Computed values

formula & symmetry & case & experiment & theory & remark & result \\
\hline
Zr3C & - & (11-20) film, about 8 Å thick, with Hf for the outermost Zr & - & PBEsol & - & ⟨d$_{NN}$⟩ 2.378 Å; geometric thickness (center to center of the outermost atoms) 6.317 Å; nearest-neighbor distance between a substituted site and the rest of the film 2.134 Å \\
Sr$_{3}$Au$_{4}$Cu$_{2}$ & C2/m & neutral interstitial oxygen atom, 27-atom supercell & - & LDA & - & DOS within ~0.4 eV of E$_{F}$ 0.340 states/eV per atom \\
TaCuZn2 & P4mm & (110) surface, 7.9 Å film & - & HSE06 & - & calculated band gap 0.00 eV \\
MgIn$_{2}$Se$_{4}$ & I$\bar{4}$ & mercury-on-indium substitution (site 1 of 2), substitution level 1/10 & - & MGGAC & - & net magnetic moment of the simulation cell (spin only) 0.993 μ_B; largest on-site spin moment 0.102 μ_B \\
Ru$_{2}$Co$_{3}$Ni$_{2}$ & Cm & (010) face, thickness t = 5.3 Å & - & HSE06 & - & DOS within ~0.2 eV of E$_{F}$ 0.292 states/eV per atom; spin polarization near the Fermi level -22.23 %; largest on-site spin moment 2.315 μ_B \\
Pb6S5Te & C2/m & neutral S vacancy (site 2 of 3), 36-atom cell & - & HISS & - & calculated largest energy gap near the Fermi level 0.688 eV; calculated HOMO-LUMO gap 0.688 eV \\
MgPd$_{2}$ & Pnma & - & - & r2SCAN+SOC & doubtful: it includes the strain energy of another functional's geometry & ΔH$_{f}$ -0.59 eV per atom \\
Nb2Pt2Se3STe4 & - & sheet & - & r2SCAN & doubtful: the cells may differ in a second way, such as a distortion that only some of them made, so their differences needn't come from the stated change & average distance d$_{avg}$ from Se to the 3 nearest atoms 2.603 Å; average distance d$_{avg}$ from S to the 3 nearest atoms 2.428 Å \\
TiV$_{5}$ & Cmmm & (100) face, thickness t = 6.4 Å & - & LDA & - & E$_{vac}$ − E$_{F}$ 4.45 eV \\
Ca$_{3}$V$_{2}$O$_{8}$ & C2/m & lead-on-calcium substitution (site 2 of 2), substitution level 1/12 & undoped Ca3V2O8 (R3c): optical gap = 3.5 eV (fundamental absorption boundary, optical absorption) & HSE06 & - & calculated largest energy gap near the Fermi level 5.011 eV; calculated HOMO-LUMO gap 5.011 eV \\
MnSn$_{2}$ & I4/mcm & iridium-on-tin substitution, substitution level 1/16 & - & PBEsol+DMFT & - & largest screened d-shell local moment in the paramagnetic phase 3.046 μ_B; maximum instantaneous local moment of a d shell 3.316 μ_B \\
Ru$_{6}$GeSi$_{5}$ & Pmmm & silver-on-ruthenium substitution (14-fold site), substitution level 1/12 & - & PET-OMat-S (machine-learned potential) & - & energy of substitution 3.21 eV \\
YS & - & (001) film, about 11 Å thick & - & HSE06 & doubtful: this k-mesh is coarse for a metal & E$_{vac}$ − E$_{F}$ 2.08 eV \\
Mg$_{2}$AgAlSe$_{4}$ & I$\bar{4}$2m & - & - & r2SCAN & - & volume 25.4 Å3/atom \\
TaSi$_{4}$C$_{5}$ & P3m1 & antimony-on-tantalum substitution, substitution level 1/4 & - & PBEsol & - & DOS within ~0.4 eV of E$_{F}$ 0.212 states/eV per atom \\
CoPd5HfGe4 & Amm2 & - & - & r2SCAN & - & ΔH$_{f}$ -0.45 eV per atom \\